Simulation summary

r²SCAN gives the ZrNb2CN2(10-10) surface (#164) (10.9 Å thick film) a surface energy γ of 2.31 J/m2.
PET-MAD-S 1.6+D3(BJ) (machine-learned potential) predicts that the Hg2Zn3S4Se(010) surface (#8) (7.9 Å thick film) has a surface energy γ of 0.49 J/m2.
HSE06 gives the Ti2NiAs(010) surface (#11) (3.6 Å thick film) (remark: doubtful: it includes the strain energy of another functional's geometry) a surface energy γ of 2.01 J/m2.
HSE06 gives the BaPdInGa(11-20) surface (#160) (4.5 Å thick film) (remark: doubtful: it includes the strain energy of another functional's geometry) a surface energy γ of 0.65 J/m2.